Calculated properties

When the yttrium zirconium fluoride YZrF₇ [No. 4] is calculated with r2SCAN (remark: signs depend on the cell's orientation), the SHG tensor component d22 is -0.06 pm/V, the SHG tensor component d14 is -0.03 pm/V, the SHG tensor component d16 is 0.02 pm/V and the SHG tensor component d23 is -0.01 pm/V.
When valence-band holes in BaZrO₃ (barium zirconate) [No. 74] is calculated with HSE06 with spin–orbit coupling, the S (300 K, doping 1e+18 cm⁻³) is 740 μV/K, the S (300 K, doping 1e+19 cm⁻³) is 542 μV/K, the S (300 K, doping 1e+20 cm⁻³) is 346 μV/K and the S (300 K, doping 1e+21 cm⁻³) is 158 μV/K.
We ran r2SCAN+U on VO₂ (vanadium dioxide) [No. 62] (600 K) and found that its lattice thermal conductivity κL is 4.5 W/mK, its phonon thermal conductivity of the isotopically pure crystal is 4.5 W/mK, its lattice thermal conductivity at a grain size of 100 nm is 3.7 W/mK, its lattice thermal diffusivity is 1.8 mm²/s, its CV per unit volume is 2.47 MJ/(m³ K) and its mode-heat-capacity-weighted average anharmonic linewidth as a percentage of frequency is 3.9.
We ran PBEsol with spin–orbit coupling on the hafnium copper germanide Hf₃Cu₄Ge₂ [No. 189] and found that its energy of the highest-frequency phonon mode is 33 meV.